Calculated properties

r2SCAN+rVV10//rev-vdW-DF2 predicts that *CH3CH2CH → *CH3CH2C + *H over Ru(0001) (remark: not checked against measurements) has a surface reaction energy ΔE, each adsorbate in its own cell of -0.78 eV. rev-vdW-DF2 predicts that Al(CH3)Br* dissociation into AlBr* and CH3* on Mo(110) (remark: this method puts whole depositions too far uphill; a bond is so stretched that an adsorbate may be little more than its pieces) has a surface reaction energy ΔE, each adsorbate in its own cell of 0.12 eV.